formula	system	theory	remark	result
the reaction SiCl4* → SiCl3* + Cl* on Si-terminated C54-TiSi2(111)	-	rev-vdW-DF2	not checked against measurements	reaction energy (each species adsorbed separately) -0.74 eV
a-SiOCN (11 at.% H, Si₄₀O₄₀N₁₈C₁₀H₁₄ supercell)	one N2 molecule, at one cell's bottleneck, in a ring of 9 Si, 2 C, 4 N and 3 O atoms, centred 1.93 Å from the nearest atom of the undisturbed glass, closest contact N to H 2.42 Å, at the transition state	r2SCAN+rVV10	the glass is a bond-switching model; for the intact gas, which may also react with the glass	harmonic wavenumber of the guest with the glass held still (highest mode) 2450 cm-1; harmonic wavenumber of the guest with the glass held still (2nd highest mode) 290 cm-1; harmonic wavenumber of the guest with the glass held still (3rd highest mode) 270 cm-1; harmonic wavenumber of the guest with the glass held still (4th highest mode) 200 cm-1; harmonic wavenumber of the guest with the glass held still (5th highest mode) 160 cm-1
amorphous HfO₂ surface with an OH density of 6.7 nm⁻²	reaction HfCl4 → HfCl3* + Cl*, slab cell with a surface area of 1.19 nm²	ωB97M-V//r2SCAN+rVV10	not checked against measurements; one patch of a glass that a learned potential made	reaction energy (from the separated reactants to the adsorbed products) -2.89 eV
CH3OH adsorbed on Ru(0001) precovered with 1.9 (Cp) per nm²	1.59 nm² cell	optB88-vdW//rev-vdW-DF2	the same calculation in rev-vdW-DF2 missed its lab check on clean surfaces; the clean surface's cell may differ in width	change in adsorption energy from the clean surface (positive if weaker) 0.16 eV